DFT results

Task: estimate the rev-vdW-DF2 result for MoO<sub>2</sub>Br<sub>2</sub>* → MoOBr<sub>2</sub>* + O* on Mo(111) (remark: it probably has a faster way to split).
Answer: Mo-O distance in the transition state (breaking bond) 2.72 Å, magnitude of the transition state's imaginary frequency (rigid slab) 145 cm-1, net Bader charge on the adsorbate in the transition state -2.24 e and zero-point correction to the forward barrier -0.02 eV